DFT results

| compound | space group | case | theory | shear modulus (at small strain) [GPa] |
|---|---|---|---|---|
| scandium trialuminide | Pm-3m | L1₂, sheared along [001] on (110), normal and other shear stresses relaxed | r2SCAN | 87 |
| GaSb | F-43m | in shear on (110) along [001], other stresses relaxed | r2SCAN | 43 |
| ruthenium monosilicide | Pm-3m | shear plane (112), shear direction [-1-11], remaining stresses zero | r2SCAN | 128 |
| boron nitride | P6₃mc | wurtzite, (0001)[2-1-10] shear, all other stress components relaxed | r2SCAN | 350 |